First-principles data

Q: What does SevenNet-0+D3(BJ) (machine-learned potential) give for PbSc2ZrO6 (P4/mmm) (remark: without LO-TO splitting)?
A: The ω_max(Γ) is 852 1/cm.

Task: estimate the GGA-PBEsol result for Cu4NCl (P-43m) (remark: without LO-TO splitting).
Answer: ω_max(Γ) 692 1/cm

Q: What does MACE-MPA-0 (machine-learned potential) give for In4P2AsSb (P-4m2) (at a pressure of 4 GPa) (remark: without LO-TO splitting)?
A: The ω_max(Γ) is 322 1/cm.

Q: What does SevenNet-l3i5 (machine-learned potential) give for Cd2ZnF6 (P-3m1) (remark: without LO-TO splitting)?
A: The ω_max(Γ) is 367 1/cm.